Simulation summary

HSE run on zinc-blende SiC, C-on-Si antisite next to H at an interstitial site (C_Si–H_i), 3C polytype, charge 0, spin 1/2, about C3v symmetry, nucleus: C with 4 Si at 1.88 to 1.89 Å, 5.07 Å from the atom with the most spin finished: ¹³C hyperfine A-tensor eigenvalue closest to zero = 6.86 MHz, A(¹³C) principal value (second largest in magnitude) = 6.86 MHz, ¹³C hyperfine principal value Azz (largest in magnitude) = 7.34 MHz, part of the ¹³C hyperfine constant a_iso due to core-electron spin polarization = 0.09 MHz